DFT results

| compound | space group | functional | result |
|---|---|---|---|
| tetragonal MgAg2SiSe4 | No. 121 | PET-OMat-S (machine-learned potential) | enthalpy of formation -0.51 eV per atom |
| hexagonal SrAgBi | No. 194 | MACE-MPA-0+D3(BJ) (machine-learned potential) | lowest optical-branch frequency at the BZ center (negative for an imaginary mode) -36.24 cm^-1 |